First-principles data

With non-SCC DFTB (tight binding), we obtain for 4H-SiC (space group P63mc) (started as P63mc (form 1)) an energy per atom referenced to the R3m structure of 0.88 meV/atom.